In₆GaAlN₈ (space group P3m1), Nᵢ⁰ defect, 32-atom cell, μi = μi(pure element) by PET-OMat-S (machine-learned potential) => E_f 3.4 eV